crystal	case	functional	remark	result
gaseous Ru(CO)(NH3)	name: ammine(carbonyl)ruthenium	B2GP-PLYP-D3(BJ)//ωB97X-D3(BJ)	not checked against measurements; spin-contaminated; an electronic state is unsure	vertical electron affinity 0.51 eV; adiabatic electron affinity 0.63 eV; anion vertical detachment energy 0.63 eV
gaseous AsI	name: arsenic monoiodide	ωB97M-V//ωB97X-D3(BJ)	not checked against measurements; probably a little low, as the bonds to iodine come out too short	vertical electron affinity 1.41 eV; anion vertical detachment energy 1.57 eV
gaseous Co(NO)	name: nitrosylcobalt	PBE0-D3(BJ)//ωB97X-D3(BJ)	not checked against measurements; a ground state's spin is unsure; lacks the spin-orbit correction; a species has a lower electronic state than the one used	vertical electron affinity 0.71 eV
gaseous Co(SiCl3)(CO)3	name: tricarbonyl(trichlorosilyl)cobalt	ωB97M-V//ωB97X-D3(BJ)	not checked against measurements	vertical electron affinity 1.08 eV